Crystal	System	Method	Remark	sum of the lowest formation energy and the long-range migration barrier, charge +1 [eV]
H interstitial in amorphous In-Ga-Zn-O (In:Ga:Zn = 2:1:1)	171-atom cell, configuration 3, Fermi energy at the conduction band edge, ½H2 reference	HSE06 (relaxed in HSE06)	a learned potential made the glass; the activation energy is too high, to judge by measurements	0.21
interstitial H in amorphous In-Ga-Zn oxide (In:Ga:Zn = 3:1:2)	168-atom sample no. 6, Fermi level at the conduction band minimum, against ½H2	HSE	a learned potential made the glass; the activation energy is too high, to judge by measurements; corrected for the glass's own relaxation	-0.04